crystal, symmetry, case, functional, remark, ²⁹Si A-tensor principal component of least magnitude [MHz], median-magnitude eigenvalue of A(²⁹Si) [MHz], ²⁹Si principal hyperfine coupling constant of largest magnitude [MHz]
diamond cubic Si, -, "substitutional zinc impurity paired with a chromium interstitial, charge +1, spin 3/2, about C3v symmetry, nucleus: Si with 3 Si at 2.36 Å, 1 Zn at 2.55 Å and 1 Cr at 2.61 Å, 2.61 Å from the atom with the most spin, mean of 3 alike", HSE06, may be spin-contaminated; the isotropic part lacks core polarization, 20.6, 24.3, 41.8
4H-CSi, P63mc, "antisite carbon on the silicon sublattice paired with a carbon interstitial, 4H polytype, charge -1, spin 1/2, on the quasi-cubic site of Si, about Cs symmetry, nucleus: Si with 4 C at 1.83 to 1.89 Å, 2.67 Å from the atom with the most spin, mean of 2 alike", HSE06, the isotropic part lacks core polarization, -54.9, -55.6, -67.5
beta-N4Si3, -, "iridium interstitial, charge +2, spin 1/2, about Ci symmetry, nucleus: Si with 4 N at 1.71 to 1.76 Å, 3.51 Å from the atom with the most spin, mean of 2 alike", HSE06, the isotropic part lacks core polarization, 3.33, 4.33, 4.89